Computed values

## amorphous InGaZnO4 (cooled at 270 K/ps), H atom (neighbours Ga at 1.71 Å (which has 3 O), Zn at 1.76 Å (3 O); nearest O at 2.60 and 2.73 Å) at an O vacancy holding one H (charge 0; as H on metal; the missing O was bonded to 1 In, 1 Ga and 2 Zn; nearest metals Ga at 1.8 Å, Zn at 2.1 Å, In at 2.4 Å, Zn at 2.6 Å and Ga at 2.6 Å)
HSE06 on r2SCAN geometries results
remark: a learned potential made the glass; this form is never the stable one in HSE06
s-orbital spin population in the atom's PAW sphere: 0.006 electrons